Simulation summary

Within PBEsol, the (010) In₂B₂As₃Sb surface in Cm (thickness t = 9.3 Å) is found to have a γ_surf of 0.36 J/m^2.